Ti₆Nb₂C₇ (P4₃32, #212) by r2SCAN meta-GGA → density 5.51 g/cm3, formation energy ΔEcp relative to the most competing phases -23 meV atom⁻¹, atomisation energy per atom 7.23 eV/atom, total density of states (TDOS) at EF 0.34 per eV per atom